At the GGA-PBEsol level, CuNiAl3 (P3m1) (on the lattice of PtNiAl3) shows an avg. NN distance rNN of 2.479 Å and an avg. NN distance at the Cu site (11 neighbors) of 2.622 Å. According to r²SCAN, hcp Cd (P63/mmc) (at 4 GPa) (remark: without LO-TO splitting) has a highest Γ-point phonon frequency of 128 cm⁻¹. According to BLYP, copper scandium oxide (R-3m) (lattice fixed to that of CuGaO2) has a bulk modulus B0 of 191 GPa. At the GGA-PBEsol level, TaV3 (Fm-3m) shows a DOS near EF (about ±0.4 eV) of 1.550 states/eV per atom, a highest zone-center phonon frequency of the computed cell of 249.6 cm⁻¹ and a ΔE_mix vs. Im-3m V and Im-3m Ta of 47.34 meV/atom. At the GLLB-SC level, ordered MgTe0.5Se0.5 (Cm) shows a conduction-band effective mass of 0.26 m_e. According to r²SCAN, magnesite (magnesium carbonate) has a computed electronic band gap of 5.73 eV. According to GGA-PBEsol, LiYSe2 (R-3m) has an a of 4.012 Å, a cell length c of 19.15 Å, a density of 4.736 g/cc and an avg. NN distance rNN of 2.803 Å. At the optB86b-vdW level, Ga2AlN3 (I-4m2) shows a hole effective mass (harmonic mean over directions) of 0.465 m_e.